Calculated properties

When Si substituting for Al at the coincidence interface of Al-terminated θ-CuAl2(001) with Ti(0001) (substituting on the most compressed Al site, one solute atom per 1.08 nm², matched at 3:15 surface cells, rotated by 15°, Ti strained by 0.1% and -3.6%) is calculated with r²SCAN (remark: not checked against measurements; an idealized interface, with no sites tried inside the Ti; the partner has distorted; may depend strongly on the coverage; the host has moments that may be an artifact; the interface was relaxed in a higher electronic state), the impurity segregation energy with respect to a substitutional lattice site in bulk CuAl2 (negative if bound) is -0.71 eV.